DFT results

YSb3Te6 in R3m, #160 was studied in r²SCAN+D4, where its shear modulus equals 19 GPa and its Young's modulus equals 46 GPa.

LiBaSbS3 in Pbam was studied in DFT (r2SCAN), where its shear modulus equals 15 GPa and its Young's modulus equals 38 GPa.

Within DFT (r2SCAN), tetragonal SrWO4 is found to have a shear modulus of 36 GPa and a Young's modulus of 92 GPa.

Within r²SCAN+rVV10, Tl2S5 in P212121, #19 is found to have a shear modulus of 8 GPa and a Young's modulus of 21 GPa.

MnTi2O2(PO4)2 in P21/c, #14 was studied in r²SCAN+U, where its shear modulus equals 56 GPa and its Young's modulus equals 142 GPa.

chalcopyrite LiGaSe2 was studied in DFT (r2SCAN), where its shear modulus equals 20 GPa and its Young's modulus equals 50 GPa.

Ca2ZnP2 in Cmc21, #36 was studied in r²SCAN+rVV10, where its shear modulus equals 39 GPa and its Young's modulus equals 96 GPa.

Within r²SCAN+rVV10, Sb3AsS6 in Pmn21, #31 is found to have a shear modulus of 16 GPa and a Young's modulus of 41 GPa.

Within DFT (r2SCAN), MgHf4N5 in I4/m is found to have a shear modulus of 183 GPa and a Young's modulus of 444 GPa.

Within DFT (r2SCAN), ScRhGe in Pnma, #62 is found to have a shear modulus of 66 GPa and a Young's modulus of 173 GPa.

Within DFT (r2SCAN), Li2MgSi in P-43m is found to have a shear modulus of 43 GPa and a Young's modulus of 98 GPa.

In the lab, GeS2 (amorphous) shows a shear modulus of 6.06 GPa (glass, listed for glass transition range) and a Young's modulus of 20 GPa. GeS2 in P42/nmc, #137 was studied in r²SCAN+rVV10, where its shear modulus equals 19 GPa and its Young's modulus equals 49 GPa.

TiNbN2 in P4/mmm, #123 was studied in DFT (r2SCAN), where its shear modulus equals 173 GPa and its Young's modulus equals 437 GPa.

Within DFT (r2SCAN), ScNi5 in P6/mmm, #191 is found to have a shear modulus of 86 GPa and a Young's modulus of 221 GPa.

Within DFT (r2SCAN), Ti3Ag in P4/nmm, #129 is found to have a shear modulus of 39 GPa and a Young's modulus of 106 GPa.

Within DFT (r2SCAN), CaB2C2 in I4/mcm is found to have a shear modulus of 103 GPa and a Young's modulus of 248 GPa.